Calculated properties

* scheelite-type WPbO4 in I4_1/a, tetragonal: B3LYP calculated band-gap energy 5.05 eV [experiment: band gap = 3.9 eV (scheelite)]